Simulation summary

* Ba2Sr2SiGe in P-4m2: PET-MAD-S 1.6 (machine-learned potential) heat of formation -0.55 eV atom⁻¹
* TiFe3In2 in P4/mmm: GGA-PBEsol heat of formation 0.02 eV atom⁻¹
* Nb3S2 in I4/mmm: DFT-LDA heat of formation -0.87 eV atom⁻¹
* orthorhombic Ir3Pd in No. 59: PET-OMat-S (machine-learned potential) heat of formation 0.18 eV atom⁻¹
* trigonal SnV3S5Te3 in No. 156: r2SCAN+D3(BJ) heat of formation -0.61 eV atom⁻¹
* rhombohedral ordered Ba0.5Sr0.5Cd in No. 160: r²SCAN heat of formation -0.27 eV atom⁻¹
* orthorhombic Hf2Ga3 in No. 63: optPBE-vdW (remark: doubtful: it includes the strain energy of another functional's geometry) heat of formation -0.34 eV atom⁻¹
* tetragonal CrPt2Ni in No. 119: SevenNet-l3i5 (machine-learned potential) heat of formation -0.20 eV atom⁻¹
* V4Pd3Pt in Fmm2: r²SCAN heat of formation -0.28 eV atom⁻¹
* triclinic Zn5HgSe6 in No. 1: PBEsol+D3(BJ) (remark: doubtful: it includes the strain energy of another functional's geometry) heat of formation -0.37 eV atom⁻¹
* Ta3Nb in Cmcm: GGA-PBEsol heat of formation 0.00 eV atom⁻¹
* VNi2Si2 in I4/mmm: SCAN (remark: doubtful: it includes the strain energy of another functional's geometry) heat of formation -0.44 eV atom⁻¹